First-principles data

orthorhombic V2CoSi (No. 40) by r²SCAN => density of states at the Fermi energy 0.72 per eV per atom
orthorhombic Y4AuS3 (No. 65) by r²SCAN => maximum ρλ over the transport axes 22.3 ×10⁻¹⁶ Ω m²
ScTi3S6 (P-1) by r²SCAN => main component Vzz of the EFG tensor at Sc -2.96 ×10²¹ V/m², electric field gradient asymmetry η at the scandium nucleus 0.15, Sc quadrupolar coupling magnitude 15.8 MHz, highest-frequency Sc NQR line 3.37 MHz
orthorhombic La2Pt3Ga2 (No. 63) by r²SCAN (remark: metallic, and in good metals electrons carry most of the heat) => ratio of bulk modulus to shear modulus 5.31, vl 3.43 km s⁻¹, transverse sound velocity 1.33 km s⁻¹, vm 1.51 km s⁻¹, TD 162 K, minimum lattice thermal conductivity κ_min 0.44 W m⁻¹ K⁻¹
rhombohedral FrICl2 (No. 166) by r²SCAN+rVV10 => atomic volume 35 Å³/atom
triclinic C18H34MnN4O14 (No. 2) by HSE => computed minimum vertical gap between the valence and conduction bands 3.52 eV
orthorhombic Dy3Pd2Ga9 (No. 71) by r²SCAN => real permittivity ε′ at 633 nm 0.98, imaginary permittivity ε″ at 633 nm 35
RbNiCr2O8 (P-3) by r²SCAN+U => 2p orbital population per O atom (occupied states) 4.7, occupied O 2p band center relative to the valence band maximum -2.41 eV